Computed values

Compound & Space group & Case & Method & Surface formation energy [J m⁻²] \\
\hline
HfAu2Zn & Fm-3m & (111) surface & r2SCAN+rVV10 & 1.55 \\
Zn$_{16}$OS$_{15}$ & I$\bar{4}$3m & (110) surface plane, alternative termination & r²SCAN & 1.34 \\
Ba$_2$CuO$_2$Cl & R$\bar{3}$m & (10$\bar{1}$4) surface plane & r2SCAN+rVV10 & 0.52 \\